Computed values

Compound & Case & Functional & Remark & Result \\
\hline
a-HfO$_{2}$ slab with 6.7 surface OH per nm² & reaction [C6H5O3P]H* + Hf(NMe2)4 → [C6H5O3P]Hf(NMe2)3* + HNMe2 (Hf(NMe2)4 = tetrakis(dimethylamido)hafnium) at a full inhibitor layer of phenylphosphonic acid (bound by PhPO3H2 + OH* → PC6H5O3* + H* + H2O; 3.3 per nm²), less one molecule per cell,, 1.19 nm² cell & optB88-vdW//r2SCAN+rVV10 & not checked against measurements; one patch of a glass that a learned potential made; the reference layer relaxed to a lower form & reaction energy with the products still adsorbed, referenced to the separated reactants -2.21 eV; E(separated products) − E(separated reactants) -2.04 eV \\
TiN(111), with a full layer of O in the places of the next N, and H on one O in three & tetraisopropoxohafnium adsorbed, 1.62 nm² cell & transition-state theory on rev-vdW-DF2//r2SCAN+rVV10 & not checked against measurements & Arrhenius desorption activation energy of the intact molecule at 250 °C 2.57 eV; log10 of the molecular desorption rate constant in s⁻¹ at 150 °C -8.1; log10 of the molecular desorption rate constant in s⁻¹ at 250 °C -2.3; log10 of the molecular desorption rate constant in s⁻¹ at 350 °C 1.7; log10 of the molecular desorption rate constant in s⁻¹ at 450 °C 4.5 \\